HSE06 ΔSCF on r2SCAN+rVV10 geometries run on clean bixbyite In2O3(111) surface, surface In atom (bonded to 5 O, and to F of the adsorbate; 1.2 Å below the adsorbate-free surface's top heavy atom; one of 4 alike) beside reacted MoF6 (split into F5MoO (with O from the slab, on In) and F (on In)), coverage 0.56 per nm² (remark: its lab check passed, but had no case like this; other products may be lower) finished: In 3d5/2 chemical shift referenced to the substrate's own In 3d5/2 line = 0.21 eV